DFT results

r2SCAN meta-GGA predicts that FeGa3N4 (Pmm2) has a density of 5.83 g/cm³, an energy relative to competing phases of 55 meV/atom and an atomisation energy per atom of 4.49 eV/atom.
r2SCAN+rVV10 gives monoclinic C₂O₂F₆ (C2) a density of 2.35 g/cm³, an energy relative to competing phases of 153 meV/atom and an atomisation energy per atom of 4.23 eV/atom.
r2SCAN meta-GGA gives SrCu2Al (P63/mmc) a density of 4.75 g/cm³, an atomisation energy per atom of 3.55 eV/atom and a total DOS at the Fermi energy of 0.419 per eV per atom.
r2SCAN meta-GGA predicts that hexagonal intermetallic TbNi₂Al₃ (P6/mmm) has a density of 6.30 g/cm³, an energy relative to competing phases of 24 meV/atom and a total DOS at the Fermi energy of 0.48 per eV per atom.
r2SCAN meta-GGA predicts that rhombohedral intermetallic YbNi₃ (R-3m) has a density of 10.46 g/cm³, an energy relative to competing phases of -4 meV/atom, an atomisation energy per atom of 4.27 eV/atom and a total DOS at the Fermi energy of 1.69 per eV per atom.
r2SCAN meta-GGA predicts that LiAlSiAs2 (R3m) has a density of 3.37 g/cm³ and an atomisation energy per atom of 3.54 eV/atom.
r2SCAN+U predicts that tetragonal magnesium nickel oxide MgNiO₂ (I4₁/amd) has a density of 5.19 g/cm³ and an energy relative to competing phases of -1 meV/atom.
r2SCAN+rVV10 predicts that trigonal calcium magnesium selenide CaMg₂Se₃ (P-3m1) has a density of 4.09 g/cm³, an energy relative to competing phases of 20 meV/atom and an atomisation energy per atom of 4.07 eV/atom.
r2SCAN+rVV10 predicts that Tl4Zr3Se8 (R-3m) has a density of 7.09 g/cm³, an energy relative to competing phases of 68 meV/atom and an atomisation energy per atom of 4.35 eV/atom.
r2SCAN+rVV10 predicts that cubic ordered AlSb₀.₂₅As₀.₇₅ (P-43m) has a density of 3.89 g/cm³, an energy relative to competing phases of 30 meV/atom and an atomisation energy per atom of 3.85 eV/atom.
r2SCAN meta-GGA predicts that tetragonal strontium ruthenium oxide Sr₃RuO₅ (P4/mbm) has a density of 5.60 g/cm³, an energy relative to competing phases of 13 meV/atom, an atomisation energy per atom of 5.36 eV/atom and a total DOS at the Fermi energy of 0.13 per eV per atom.
r2SCAN meta-GGA predicts that BaCa2Zn4ON4 (R-3m) has a density of 5.66 g/cm³, an energy relative to competing phases of 70 meV/atom and an atomisation energy per atom of 3.72 eV/atom.